Computed values

NH₂ on the bare TaC(100) surface, coverage 0.78 per nm², intact / vdW-DF2 / closest bonding distance of adsorbate N to surface Ta: 2.03 Å